Simulation summary

compound  symmetry  case  theory  remark  result
free-standing (100) slab of polar orthorhombic (Pca21) ZrO2 with 4 cation layers  -  polar axis c, in-plane lattice relaxed, with areas as cut, bare  PBEsol on r2SCAN+rVV10 geometries  not checked against measurements  surface energy (mean of both faces) 1.72 J/m2; energy relative to the bulk monoclinic (P21/c) phase 744.0 meV per cation; energy of the crystal that it was cut from relative to the bulk monoclinic (P21/c) phase 52.3 meV per cation; magnitude of the difference between its faces' vacuum levels 0.34 eV
substrate-free HfO2 film 8 cation layers thick, cut parallel to the (-101) plane of the monoclinic P21/c crystal  -  with 3 × (O replaced by NH) on each face per 35 Å² cell  PBEsol on r2SCAN+rVV10 geometries  not checked against measurements  surface energy (mean of both faces, relative to the crystal and free NH3 and H2O at 0 K) 2.70 J/m2; energy relative to the bulk monoclinic (P21/c) phase and free NH3 and H2O at 0 K 730.6 meV per cation; energy change from the bare film (per O replaced by NH, taking up NH3 and giving off H2O, negative if favorable) 0.869 eV
a free-standing (001) film of 6 cation layers cut from monoclinic (P21/c) Hf0.5Zr0.5O2  -  Hf and Zr in alternate planes, with 1 × (O replaced by 2 Cl) on each face per 27 Å² cell  one-shot HSE06 on r2SCAN+rVV10 orbitals and geometries  not checked against measurements  surface energy (mean of both faces, relative to the crystal and free HCl and H2O at 0 K) 0.69 J/m2; energy relative to the bulk monoclinic (P21/c) phase and free HCl and H2O at 0 K 191.8 meV per cation; energy of the crystal that it was cut from relative to the bulk monoclinic (P21/c) phase 0.1 meV per cation; energy change from the bare film (per O replaced by 2 Cl, taking up HCl and giving off H2O, negative if favorable) -1.412 eV; change in ionisation energy from the bare film (from the bulk band edge, mean of both faces) 0.72 eV
freestanding (001)-oriented film of θ-phase Al2O3 (C2/m, 6 cation layers thick)  -  indexed on a 11.8 × 2.9 × 5.6 Å cell, 2×1 cell, with 1 × (O replaced by 2 Cl) on each face per 34 Å² cell  one-shot HSE06 on r2SCAN+rVV10 orbitals and geometries  not checked against measurements  surface energy (mean of both faces, relative to the crystal and free HCl and H2O at 0 K) 1.03 J/m2; energy relative to the bulk α (corundum, R-3c) phase and free HCl and H2O at 0 K 227.7 meV per cation; energy of the crystal that it was cut from relative to the bulk α (corundum, R-3c) phase 45.1 meV per cation; energy change from the bare film (per O replaced by 2 Cl, taking up HCl and giving off H2O, negative if favorable) -2.825 eV; change in ionisation energy from the bare film (from the bulk band edge, mean of both faces) 0.42 eV
free-standing β-Ga2O3 (100) slab (C2/m phase) with 6 cation layers  -  indexed on a 12.2 × 3.0 × 5.8 Å cell, 2×1 cell, with 1 H2O taken up on each face per 35 Å² cell  one-shot HSE06 on r2SCAN+rVV10 orbitals and geometries  the same calculation in r2SCAN+rVV10 missed its lab check  surface energy (mean of both faces, relative to the crystal and free H2O at 0 K) 0.32 J/m2; energy change from the bare film (per H2O taken up, negative if favorable) -0.490 eV
Ni2Si  Pnma  (001) surface, outer planes as cut: Ni/Si/Ni/Ni at depths of 0.0/0.6/1.0/1.9 Å, axes: 5.0 × 3.7 × 7.0 Å  rev-vdW-DF2  not checked against measurements  surface energy 2.23 J/m2
RuAl  Pm-3m  (2 -1 1) surface, unreconstructed, vicinal to Al-ended (100), lowest-energy edge termination in PBEsol at midway chemical potentials, whose least coordinated atom is Al with 6 neighbours, stoichiometric  GGA-PBEsol  not checked against measurements  surface energy (chemical potentials midway between the pure elements' limits) 2.12 J/m2
anatase TiO2 (110) (bulk I41/amd, free-standing slab, 12 cation layers)  -  with 1 H2O taken up on each face per 25 Å² cell  r2SCAN on r2SCAN+rVV10 geometries  the same calculation in r2SCAN+rVV10 missed its lab check  surface energy (mean of both faces, relative to the crystal and free H2O at 0 K) 0.37 J/m2; energy change from the bare film (per H2O taken up, negative if favorable) -1.516 eV
PtSi (platinum silicide)  Pnma, orthorhombic  (102) facet, outer planes as cut: Si/Si/Pt/Si at depths of 0.0/0.1/0.3/0.4 Å, axes: 5.7 × 3.6 × 6.0 Å  RPBE//rev-vdW-DF2  not checked against measurements  surface energy (at mid-range chemical potentials) 1.55 J/m2